amorphous indium gallium zinc oxide (In:Ga:Zn = 2:3:1 in atomic ratio) with interstitial hydrogen, q = -1, hydroxyl site: O coordinated by Ga (1.90 Å), Ga (1.98 Å), next O 1.65 Å away from H by r²SCAN (remark: a learned potential made the glass; this method's wavenumbers just missed their lab check) => harmonic O-H stretch wavenumber 2980 cm-1, O-H bond length 1.003 Å, Bader charge of H 0.64 e
interstitial H in non-crystalline Ga-Zn oxide of metal ratio Ga:Zn = 1:1, charge -1, H bonded to an O whose Zn neighbours lie at 1.97, 1.98, 2.26 Å, next O at 1.93 Å from the H by r²SCAN (remark: a learned potential made the glass; this method's wavenumbers just missed their lab check) => harmonic O-H stretch wavenumber 3552 cm-1, O-H bond length 0.973 Å, Bader charge of H 0.60 e
interstitial H in non-crystalline In-Ga oxide of metal ratio In:Ga = 1:5, OH species in charge state +1, O–Ga bond length 1.88 Å, O–In bond length 2.14 Å, nonbonded H···O 2.0 Å to the next O by r²SCAN (remark: a learned potential made the glass; this method's wavenumbers just missed their lab check) => harmonic O-H stretch wavenumber 3599 cm-1, O-H bond length 0.973 Å, Bader charge of H 0.62 e
hydrogen interstitial in melt-quenched amorphous InGaZnO$_4$ (3 K/ps), charge +1, hydroxyl O bonded to Zn at 2.01 Å and In at 2.28 and 2.30 Å, next O at 2.0 Å from H by r²SCAN (remark: a learned potential made the glass; this method's wavenumbers just missed their lab check) => harmonic O-H stretch wavenumber 3356 cm-1, O-H bond length 0.987 Å, Bader charge of H 0.61 e
interstitial H in non-crystalline In-Zn oxide of metal ratio In:Zn = 5:1, OH species in charge state -1, O–Zn bond length 1.99 Å, O–In bond length 2.20 Å, nonbonded H···O 1.87 Å to the next O by r²SCAN (remark: a learned potential made the glass; this method's wavenumbers just missed their lab check) => harmonic O-H stretch wavenumber 3391 cm-1, O-H bond length 0.981 Å, Bader charge of H 0.58 e
interstitial H in amorphous Ga-Zn oxide (Ga:Zn = 5:1), charge +1, as a hydroxyl whose O is bonded to Ga at 1.84 Å, Ga at 1.89 Å, with the next O 1.41 Å from H by r²SCAN (remark: a learned potential made the glass; this method's wavenumbers just missed their lab check) => harmonic O-H stretch wavenumber 2237 cm-1, O-H bond length 1.044 Å, Bader charge of H 0.64 e
interstitial H in non-crystalline Ga-Zn oxide of metal ratio Ga:Zn = 1:5, charge -1, H bonded to an O whose Zn neighbours lie at 2.03, 2.07, 2.24 Å, next O at 2.9 Å from the H by r²SCAN (remark: a learned potential made the glass; this method's wavenumbers just missed their lab check) => harmonic O-H stretch wavenumber 3107 cm-1, O-H bond length 0.993 Å, Bader charge of H 0.49 e
amorphous indium gallium zinc oxide (In:Ga:Zn = 1:1:4 in atomic ratio) with interstitial hydrogen, q = +1, O–H group with O–Zn = 1.96, 2.01 Å, O–In = 2.36 Å, H···O = 2.08 Å to the next O by r²SCAN (remark: a learned potential made the glass; this method's wavenumbers just missed their lab check) => harmonic O-H stretch wavenumber 3455 cm-1, O-H bond length 0.980 Å, Bader charge of H 0.59 e
interstitial H in non-crystalline In-W oxide of metal ratio In:W = 14:1, q = -1, hydroxyl site: O coordinated by In (2.10 Å), In (2.16 Å), next O 2.18 Å away from H by r²SCAN (remark: a learned potential made the glass; this method's wavenumbers just missed their lab check) => harmonic O-H stretch wavenumber 3578 cm-1, O-H bond length 0.974 Å, Bader charge of H 0.60 e
amorphous indium gallium zinc oxide (In:Ga:Zn = 3:1:1 in atomic ratio) with interstitial hydrogen, OH species in charge state -1, O–Ga bond length 1.87 Å, O–In bond length 2.31 Å, nonbonded H···O 1.61 Å to the next O by r²SCAN (remark: a learned potential made the glass; this method's wavenumbers just missed their lab check) => harmonic O-H stretch wavenumber 2910 cm-1, O-H bond length 1.007 Å, Bader charge of H 0.63 e
amorphous indium gallium zinc oxide (In:Ga:Zn = 5:1:3 in atomic ratio) with interstitial hydrogen, charge -1, hydroxyl O bonded to Zn at 2.02 Å and In at 2.17 and 2.54 Å, next O at 1.63 Å from H by r²SCAN (remark: a learned potential made the glass; this method's wavenumbers just missed their lab check) => harmonic O-H stretch wavenumber 2903 cm-1, O-H bond length 1.007 Å, Bader charge of H 0.62 e
interstitial H in amorphous In-Zn oxide (In:Zn = 1:1), charge -1, as a hydroxyl whose O is bonded to Zn at 2.08 Å, In at 2.25 Å, In at 2.39 Å, with the next O 1.64 Å from H by r²SCAN (remark: a learned potential made the glass; this method's wavenumbers just missed their lab check) => harmonic O-H stretch wavenumber 2970 cm-1, O-H bond length 1.002 Å, Bader charge of H 0.60 e
interstitial H in non-crystalline In-Ga oxide of metal ratio In:Ga = 1:2, charge +1, hydroxyl O bonded to Ga at 2.00 Å and In at 2.19 and 2.40 Å, next O at 1.77 Å from H by r²SCAN (remark: a learned potential made the glass; this method's wavenumbers just missed their lab check) => harmonic O-H stretch wavenumber 3319 cm-1, O-H bond length 0.986 Å, Bader charge of H 0.61 e
amorphous indium gallium zinc oxide (In:Ga:Zn = 4:1:1 in atomic ratio) with interstitial hydrogen, OH species in charge state -1, O–Ga bond length 1.84 Å, O–In bond length 2.20 Å, nonbonded H···O 2.26 Å to the next O by r²SCAN (remark: a learned potential made the glass; this method's wavenumbers just missed their lab check) => harmonic O-H stretch wavenumber 3703 cm-1, O-H bond length 0.967 Å, Bader charge of H 0.60 e
amorphous indium gallium zinc oxide (In:Ga:Zn = 1:4:1 in atomic ratio) with interstitial hydrogen, charge -1, hydroxyl O bonded to Ga at 1.92 Å and Zn at 2.17 and 2.31 Å, next O at 1.55 Å from H by r²SCAN (remark: a learned potential made the glass; this method's wavenumbers just missed their lab check) => harmonic O-H stretch wavenumber 3243 cm-1, O-H bond length 0.984 Å, Bader charge of H 0.62 e
amorphous indium gallium zinc oxide (In:Ga:Zn = 1:3:2 in atomic ratio) with interstitial hydrogen, hydrogen forming a hydroxyl on oxygen bound to Zn, In and Zn at 2.01, 2.21 and 2.23 Å, closest other O 2.17 Å from H, charge state +1 by r²SCAN (remark: a learned potential made the glass; this method's wavenumbers just missed their lab check) => harmonic O-H stretch wavenumber 3660 cm-1, O-H bond length 0.971 Å, Bader charge of H 0.58 e